Computed values

* amorphous form of InGaZnO4, O atom (bonded to 1 In, 1 Ga and 3 Zn; 3.14 Å from the defect) at interstitial H (charge -1; as a hydroxyl; nearest metals Ga at 2.2 Å, Zn at 2.3 Å, Ga at 2.7 Å, Ga at 2.7 Å and In at 3.0 Å): DFT (r2SCAN) (remark: such values missed their lab check; a learned potential made the glass; metals trap two of the electrons, and in HSE06 such forms are almost never as stable as charge +1) quadrupole coupling C_Q of ¹⁷O 2.41 MHz, field-gradient asymmetry η 0.84
* amorphous indium-zinc oxide (1:5 In:Zn), O atom (neighbours Zn at 2.03 Å (which has 3 O), Zn at 2.03 Å (5 O), Zn at 2.05 Å (4 O), Zn at 2.10 Å (4 O), Zn at 2.23 Å (5 O); 2.54 Å from the defect) at interstitial H (charge -1; as H on metal; nearest metals Zn at 1.6 Å, Zn at 1.7 Å, Zn at 2.4 Å, Zn at 2.6 Å and Zn at 3.1 Å): HSE06 on r2SCAN geometries (remark: such values missed their lab check; a learned potential made the glass; usually not the lowest form at this charge) quadrupole coupling C_Q of ¹⁷O 2.55 MHz, field-gradient asymmetry η 0.70
* amorphous InGaZnO_x (In/Ga/Zn molar ratio 2/1/1), O atom (bonded to 1 In, 1 Ga and 1 Zn; 3.42 Å from the defect) at interstitial H (charge -1; as a hydroxyl; nearest metals Zn at 2.1 Å, Zn at 2.3 Å, Ga at 2.3 Å, In at 2.7 Å and In at 3.0 Å): DFT (r2SCAN) (remark: such values missed their lab check; a learned potential made the glass; it may ionize in a larger cell; metals trap two of the electrons, and in HSE06 such forms are almost never as stable as charge +1) quadrupole coupling C_Q of ¹⁷O 4.41 MHz, field-gradient asymmetry η 0.49